Simulation summary

F diffusing along the (11-24)[1-100] STGB of hcp Ru by r2SCAN (remark: this method missed its lab check) → segregation energy from its most stable site in bulk Ru (negative if bound) -1.87 eV